First-principles data

Crystal; System; Method; Remark; C 1s core ionization energy (relative to the vacuum level of the surface with no adsorbate, calibrated using one experimental peak) [eV]
α-cristobalite SiO2(101) with 4.9 single silanols per nm²; "C atom (in C4H14HfN3; bonded to 3 H and N; one of 4 alike) of the adsorbed product of the step O-Hf(C5H5)(NMe2)2* + NH3 → O-Hf(NH2)(NMe2)2* + CpH (earlier: HfCp(NMe2)3 binds at O-H and loses NMe2 as HNMe2), coverage 0.61 per nm²"; PBEsol ΔSCF on r2SCAN+rVV10 geometries; "its lab check passed, but had no case like this; the product may have lower forms"; 290.84